DFT results

rev-vdW-DF2 gives the (10-10) surface of MgY2Rh3 [P-3m1] (8.1 Å film) a density of states within about 0.2 eV of the Fermi level of 0.457 states/eV per atom.

vdW-DF-cx gives Ag₃Cu [R3̄m] a density of states within about 0.2 eV of the Fermi level of 0.270 states/eV per atom.

HISS predicts that La₄Zn₃Ga(112̄0) [R3̄m] (7.8 Å thick film) has a density of states within about 0.2 eV of the Fermi level of 0.566 states/eV per atom.

GGA-PBEsol gives the (11-20) surface of W2MoCrN4 [P-6m2] (4.2 Å film) a density of states within about 0.2 eV of the Fermi level of 0.441 states/eV per atom.